Computed values

MgPbSSe (space group R-3m, #166) by GGA-PBEsol → electron band mass 0.30 mₑ
C10H10Br2N2 (space group P-1), at 1 GPa by r2SCAN+D3(BJ) → electron band mass 1.81 mₑ
BiAu2TlCl6 (space group R-3, #148) by r²SCAN → electron band mass 0.54 mₑ
Ti2ZrBa3O9 (space group Pmm2, #25), biaxial ε∥ = +3%, (010) plane by LDA → electron band mass 0.74 mₑ